| compound | symmetry | system | functional | remark | result |
|---|---|---|---|---|---|
| intermetallic MgY$_{2}$Ni | P4/mmm, tetragonal | point defect Mg$_{i}^{0}$, 32-atom cell, from the pure elements | r2SCAN meta-GGA | - | defect formation energy 1.04 eV |
| platinum gallium sulfide PtGaS | P2$_{1}$, monoclinic | - | rev-vdW-DF2 | doubtful: the gap is so narrow that the bands may be inverted | hole conductivity effective mass (directional harmonic mean) 0.250 m_0 |
| Ni3Sn-type Ti$_{3}$In | - | point defect Zr$_{In}$, 16.7% Zr | AM05 | - | N(E) within ~0.4 eV of E$_{F}$ 1.247 states/eV per atom |
| Hf$_{2}$Pd$_{2}$Te$_{7}$Cl | P$\bar{3}$m1, trigonal | middle pair | r²SCAN+rVV10+SOC | - | N(E) within ~0.4 eV of E$_{F}$ 0.500 states/eV per atom |
| CoNi2Se4 | C2/m | (001) surface, 5.3 Å film | HSEsol | - | N(E) within ~0.2 eV of E$_{F}$ 0.429 states/eV per atom |
| Sc5RhPd4 | P4/mmm | (101) surface, 12.8 Å film | r2SCAN meta-GGA | - | average nearest-neighbor distance 2.733 Å; slab thickness between the outermost nuclei 11.93 Å; shortest interatomic contact 2.529 Å |
| BaSrCaLaTe$_{4}$ | P2/m, monoclinic | - | DFT (PBEsol) | - | longitudinal sound velocity v$_{l}$ (polycrystalline) 3.636 km s⁻¹; S-wave velocity of the polycrystalline material 2.047 km s⁻¹; Debye temperature (elastic) 207.5 K |
| intermetallic CoCu$_{6}$ (10$\bar{1}$1) | R$\bar{3}$m, rhombohedral | 10.8 Å film | MEAM (force field) | - | E$_{surf}$ 1.44 J/m2 |
| MnPt2Al | P4/mmm | (110) surface, 16.1 Å film | DFT-LDA | not the ground state | total magnetic moment per atom 1.01 μ_B/atom |
| V4CrMo4 | C2/m | - | DFT (PBEsol) | - | N(E) within ~0.4 eV of E$_{F}$ 0.723 states/eV per atom; mixing energy relative to V$_{4}$Mo$_{5}$ and V$_{4}$Cr$_{5}$ in the C2/m structure 20.59 meV atom⁻¹ |
| Mg2AgO6I | R3 | - | HSE12s+SOC | doubtful | calculated widest band gap in the vicinity of the Fermi level 2.753 eV |
| Y$_{4}$SeS$_{2}$ (11$\bar{2}$0) | R$\bar{3}$m, rhombohedral | 9.6 Å film | r2SCAN meta-GGA | - | N(E) within ~0.2 eV of E$_{F}$ 0.724 states/eV per atom |
| PtCuTe4 | P2/m | Co substituting for Cu, 1 in 8 | SevenNet-l3i5 (machine-learned potential) | - | substitution energy -0.61 eV |
| radium sulfide RaS$_{2}$ | C2/c, monoclinic | (010) slab, 7.2 Å film | HSE12s | - | conduction band minimum below the vacuum level 1.50 eV |
| lutetium scandium silver oxide LuScAg$_{4}$O$_{8}$ | I$\bar{4}$, tetragonal | - | SevenNet-0 (machine-learned potential) | - | bulk modulus B 128 GPa |
| gold germanide Au$_{12}$Ge | Im$\bar{3}$, cubic | - | HSE12s | doubtful | N(E) within ~0.4 eV of E$_{F}$ 0.304 states/eV per atom |